DFT results

| Crystal | Symmetry | Case | Theory | Remark | Result |
|---|---|---|---|---|---|
| rhombohedral Ni3Mg2Si | No. 166 | r²SCAN geometry | LAK | - | ρλ along the a axis at constant λ 27.5 ×10⁻¹⁶ Ω m²; c-axis ρ₀λ figure of merit in the constant-mean-free-path approximation 8.73 ×10⁻¹⁶ Ω m²; resistivity-mean free path product ρλ in the constant-λ approximation (from the orientationally averaged conductivity) 16.0 ×10⁻¹⁶ Ω m² |
| tetragonal Ni9LaSi2 | No. 141 | r²SCAN geometry | r2SCAN + SOC | - | ρλ along the a axis at constant λ 27.7 ×10⁻¹⁶ Ω m²; c-axis ρ₀λ figure of merit in the constant-mean-free-path approximation 12.3 ×10⁻¹⁶ Ω m²; resistivity-mean free path product ρλ in the constant-λ approximation (from the orientationally averaged conductivity) 19.5 ×10⁻¹⁶ Ω m² |
| hexagonal GaCaGe | No. 194 | r²SCAN geometry | HSE06 | - | ρλ along the a axis at constant λ 70.0 ×10⁻¹⁶ Ω m²; c-axis ρ₀λ figure of merit in the constant-mean-free-path approximation 29.6 ×10⁻¹⁶ Ω m²; resistivity-mean free path product ρλ in the constant-λ approximation (from the orientationally averaged conductivity) 48.1 ×10⁻¹⁶ Ω m² |
| orthorhombic RhSe2 (rhodium diselenide) | No. 62 | r2SCAN-relaxed structure, b < c < a | PBEsol | it has a gap, or nearly one, in some functional, so may be no metal | ρλ along the a axis at constant λ 69.1 ×10⁻¹⁶ Ω m²; ρλ along the b axis at constant λ 68.7 ×10⁻¹⁶ Ω m²; c-axis ρ₀λ figure of merit in the constant-mean-free-path approximation 65.7 ×10⁻¹⁶ Ω m²; resistivity-mean free path product ρλ in the constant-λ approximation (from the orientationally averaged conductivity) 67.8 ×10⁻¹⁶ Ω m² |
| BiPd2O4 | P-1 | r2SCAN structure, axes a < b < c | r2SCAN + SOC | it has a gap, or nearly one, in some functional, so may be no metal | resistivity-mean free path product ρλ in the constant-λ approximation (from the orientationally averaged conductivity) 64.8 ×10⁻¹⁶ Ω m² |
| BaCu8P4 | I4/m | r2SCAN structure | HSE06 | - | ρλ along the a axis at constant λ 34.4 ×10⁻¹⁶ Ω m²; c-axis ρ₀λ figure of merit in the constant-mean-free-path approximation 12.4 ×10⁻¹⁶ Ω m²; resistivity-mean free path product ρλ in the constant-λ approximation (from the orientationally averaged conductivity) 21.7 ×10⁻¹⁶ Ω m² |
| hexagonal Ni2SrGe | No. 194 | - | r2SCAN + SOC | not checked against measurements | ρλ along the a axis at constant λ 7.59 ×10⁻¹⁶ Ω m²; c-axis ρ₀λ figure of merit in the constant-mean-free-path approximation 93.4 ×10⁻¹⁶ Ω m²; orientation-averaged ρ₀λ figure of merit in the constant-mean-free-path approximation 10.9 ×10⁻¹⁶ Ω m² |
| Hf5Rh2In4 | Pbam | r2SCAN structure, axes c < a < b | r²SCAN | - | ρλ along the a axis at constant λ 75.4 ×10⁻¹⁶ Ω m²; ρλ along the b axis at constant λ 190 ×10⁻¹⁶ Ω m²; c-axis ρ₀λ figure of merit in the constant-mean-free-path approximation 15.1 ×10⁻¹⁶ Ω m²; resistivity-mean free path product ρλ in the constant-λ approximation (from the orientationally averaged conductivity) 35.3 ×10⁻¹⁶ Ω m² |
| L10 InMg | - | r²SCAN geometry | LAK | - | ρλ along the a axis at constant λ 7.86 ×10⁻¹⁶ Ω m²; c-axis ρ₀λ figure of merit in the constant-mean-free-path approximation 8.58 ×10⁻¹⁶ Ω m²; resistivity-mean free path product ρλ in the constant-λ approximation (from the orientationally averaged conductivity) 8.09 ×10⁻¹⁶ Ω m² |
| orthorhombic CaLiGe2 | No. 62 | relaxed using the r2SCAN functional, b the shortest axis and c the longest | r2SCAN + SOC | - | ρλ along the a axis at constant λ 38.9 ×10⁻¹⁶ Ω m²; ρλ along the b axis at constant λ 17.6 ×10⁻¹⁶ Ω m²; c-axis ρ₀λ figure of merit in the constant-mean-free-path approximation 51.0 ×10⁻¹⁶ Ω m²; resistivity-mean free path product ρλ in the constant-λ approximation (from the orientationally averaged conductivity) 29.4 ×10⁻¹⁶ Ω m² |
| SrAu3In3 | Pmmn | r2SCAN structure, axes a < b < c | LAK | - | ρλ along the a axis at constant λ 14.2 ×10⁻¹⁶ Ω m²; ρλ along the b axis at constant λ 18.4 ×10⁻¹⁶ Ω m²; c-axis ρ₀λ figure of merit in the constant-mean-free-path approximation 25.9 ×10⁻¹⁶ Ω m²; resistivity-mean free path product ρλ in the constant-λ approximation (from the orientationally averaged conductivity) 18.4 ×10⁻¹⁶ Ω m² |
| α-Pd3Nb | - | - | r2SCAN + SOC | not checked against measurements | ρλ along the a axis at constant λ 11.7 ×10⁻¹⁶ Ω m²; c-axis ρ₀λ figure of merit in the constant-mean-free-path approximation 19.6 ×10⁻¹⁶ Ω m²; orientation-averaged ρ₀λ figure of merit in the constant-mean-free-path approximation 13.5 ×10⁻¹⁶ Ω m² |
| hexagonal Be5Zr | No. 191 | r²SCAN geometry | LAK | - | ρλ along the a axis at constant λ 18.5 ×10⁻¹⁶ Ω m²; c-axis ρ₀λ figure of merit in the constant-mean-free-path approximation 21.0 ×10⁻¹⁶ Ω m²; resistivity-mean free path product ρλ in the constant-λ approximation (from the orientationally averaged conductivity) 19.3 ×10⁻¹⁶ Ω m² |
| CaAg2Ge2 | I4/mmm | r2SCAN structure | LAK | - | ρλ along the a axis at constant λ 18.5 ×10⁻¹⁶ Ω m²; c-axis ρ₀λ figure of merit in the constant-mean-free-path approximation 12.4 ×10⁻¹⁶ Ω m²; resistivity-mean free path product ρλ in the constant-λ approximation (from the orientationally averaged conductivity) 15.9 ×10⁻¹⁶ Ω m² |
| α-Bi2Rh | - | relaxed using the r2SCAN functional, b the shortest axis and c the longest | PBEsol | - | resistivity-mean free path product ρλ in the constant-λ approximation (from the orientationally averaged conductivity) 48.1 ×10⁻¹⁶ Ω m² |
| γ-Ni3Mo | - | a < b setting | PBEsol | not checked against measurements | ρλ along the a axis at constant λ 19.5 ×10⁻¹⁶ Ω m²; ρλ along the b axis at constant λ 4.82 ×10⁻¹⁶ Ω m²; c-axis ρ₀λ figure of merit in the constant-mean-free-path approximation 28.5 ×10⁻¹⁶ Ω m²; orientation-averaged ρ₀λ figure of merit in the constant-mean-free-path approximation 10.2 ×10⁻¹⁶ Ω m² |